First-principles data

a-InGaZnO4 cooled at a rate of 270 × 10¹² K/s, O atom (neighbours Zn at 1.92 Å (which has 4 O), Zn at 1.95 Å (4 O), Zn at 1.99 Å (4 O), Zn at 2.03 Å (4 O); 3.13 Å from the defect) at an O vacancy (charge +2; the missing O was bonded to 2 In and 2 Zn; nearest metals In at 2.2 Å, In at 2.4 Å, Zn at 2.7 Å, Zn at 2.9 Å and Zn at 3.1 Å) by r2SCAN with half a core hole (remark: such values missed their lab check; a learned potential made the glass) => shift of the onset of the O K-edge absorption (relative to the same atom without the defect) -0.06 eV, shift of the centroid of the O K-edge absorption (relative to the same atom without the defect) 0.00 eV